Calculations on HfFe$_{6}$Ge$_{6}$ (space group P6/mmm, #191) with r²SCAN + SOC yield a magnetocrystalline anisotropy energy per unit volume of -1.64 MJ/m³ and an anisotropy energy E$_{ani}$ of -0.31 meV per magnetic atom.
With r²SCAN + SOC, we obtain for Nb2Mn4Si5 (space group Ibam) a magnetocrystalline anisotropy energy per unit volume of 0.093 MJ/m³ and an anisotropy energy E$_{ani}$ of 0.021 meV per magnetic atom.
With r²SCAN + SOC, we obtain for YScMn$_{2}$Ge$_{2}$C (space group Cm, #8) a magnetocrystalline anisotropy energy per unit volume of 0.092 MJ/m³ and an anisotropy energy E$_{ani}$ of 0.033 meV per magnetic atom.
Calculations on V$_{2}$FeNi$_{9}$ (space group P4/mmm, #123) with r²SCAN + SOC yield a magnetocrystalline anisotropy energy per unit volume of 0.29 MJ/m³, an anisotropy energy E$_{ani}$ of 0.058 meV per magnetic atom, a μ₀H_a of 1.3 T, a hardness parameter κ of 1.08 and a BH_max limit of 61 kJ/m³.
With r²SCAN + SOC, we obtain for GeVF5 (space group C2/c) a magnetocrystalline anisotropy energy per unit volume of 0.047 MJ/m³ and an anisotropy energy E$_{ani}$ of 0.029 meV per magnetic atom.
Calculations on ordered Hf$_{0.5}$Ti$_{0.5}$I$_{3}$ (space group C2/m, #12) with r²SCAN + SOC yield a magnetocrystalline anisotropy energy per unit volume of 0.0039 MJ/m³ and an anisotropy energy E$_{ani}$ of 0.0075 meV per magnetic atom.
Calculations on Ca2CrNbO6 (space group P21/c) with r²SCAN + SOC yield a magnetocrystalline anisotropy energy per unit volume of 0.0030 MJ/m³ and an anisotropy energy E$_{ani}$ of 0.0021 meV per magnetic atom.
With r²SCAN + SOC, we obtain for Y$_{2}$FeAu (space group P4/mmm, #123) a magnetocrystalline anisotropy energy per unit volume of -0.59 MJ/m³ and an anisotropy energy E$_{ani}$ of -0.33 meV per magnetic atom.
With r²SCAN + SOC, we obtain for Ni$_{2}$RuRh$_{2}$ (space group P$\bar{3}$m1, #164) a magnetocrystalline anisotropy energy per unit volume of -0.15 MJ/m³ and an anisotropy energy E$_{ani}$ of -0.030 meV per magnetic atom.
Calculations on MnNiRh$_{6}$ (space group P4/mmm, #123) with r²SCAN + SOC yield a magnetocrystalline anisotropy energy per unit volume of -0.46 MJ/m³ and an anisotropy energy E$_{ani}$ of -0.15 meV per magnetic atom.
With r²SCAN + SOC, we obtain for CoNi (space group P4/nmm, #129) a magnetocrystalline anisotropy energy per unit volume of -0.43 MJ/m³ and an anisotropy energy E$_{ani}$ of -0.028 meV per magnetic atom. Experiment gives Co0.5Ni0.5 (alloy, Fm-3m) a magnetic anisotropy constant of -0.0108 MJ/m³ (293 K, K1; composition in %).
Calculations on Zr$_{3}$Co$_{8}$Au (space group P3m1, #156) with r²SCAN + SOC yield a magnetocrystalline anisotropy energy per unit volume of 1.03 MJ/m³, an anisotropy energy E$_{ani}$ of 0.13 meV per magnetic atom, a μ₀H_a of 3.5 T, a hardness parameter κ of 1.55 and a BH_max limit of 107 kJ/m³.